DFT results

When a Zn atom (neighbours O at 1.93, 1.97, 1.99 and 2.07 Å; H at 1.81 Å; nearest metal Zn at 2.80 Å; 1.81 Å from the defect) at an O vacancy holding two H (charge +1; as two H on metals; the missing O was bonded to 1 Ga and 3 Zn; nearest metals Zn at 1.8 Å, Zn at 1.9 Å, Zn at 2.6 Å, Ga at 3.1 Å and In at 3.4 Å) in amorphous InGaZnO4 is calculated with HSE06 on r²SCAN geometries (remark: a learned potential made the glass; the structure isn't a minimum in HSE06; the isotropic part lacks core polarization; this form is never the stable one in HSE06), the isotropic ⁶⁷Zn hyperfine coupling is -44.7 MHz, the principal ⁶⁷Zn hyperfine value (smallest in size) is -32.8 MHz, the principal ⁶⁷Zn hyperfine value (middle in size) is -43.8 MHz and the principal ⁶⁷Zn hyperfine value (largest in size) is -57.4 MHz.

We ran LAK on r²SCAN geometries on a Zn atom (neighbours O at 1.92, 1.98, 2.03 and 2.05 Å; nearest metal Zn at 2.85 Å; 4.3 Å from the defect) at an O vacancy (charge +1; the missing O was bonded to 2 Ga and 1 Zn; nearest metals Ga at 1.6 Å, Zn at 2.0 Å, Ga at 2.9 Å, Zn at 3.0 Å and Ga at 3.4 Å) in amorphous Ga-Zn-O with Ga:Zn = 1:5 (remark: not checked against measurements; a learned potential made the glass; the isotropic part lacks core polarization; this form is never the stable one in HSE06) and found that its isotropic ⁶⁷Zn hyperfine coupling is 8.8 MHz, its principal ⁶⁷Zn hyperfine value (smallest in size) is 8.2 MHz, its principal ⁶⁷Zn hyperfine value (middle in size) is 8.3 MHz and its principal ⁶⁷Zn hyperfine value (largest in size) is 9.9 MHz.

When a Zn atom (neighbours O at 1.87 and 1.90 Å; nearest metal Zn at 2.90 Å; 1.74 Å from the defect) with the most spin in its sphere at an O vacancy (charge +1; the missing O was bonded to 1 Ga and 3 Zn; nearest metals Zn at 1.7 Å, Zn at 2.0 Å, Zn at 2.6 Å, Ga at 2.7 Å and Ga at 3.4 Å) in amorphous In-Ga-Zn oxide (In:Ga:Zn = 1:3:6) is calculated with DFT (r2SCAN) (remark: not checked against measurements; a learned potential made the glass; the isotropic part lacks core polarization; this form is never the stable one in HSE06), the isotropic ⁶⁷Zn hyperfine coupling is 497 MHz, the principal ⁶⁷Zn hyperfine value (smallest in size) is 486 MHz, the principal ⁶⁷Zn hyperfine value (middle in size) is 488 MHz and the principal ⁶⁷Zn hyperfine value (largest in size) is 517 MHz.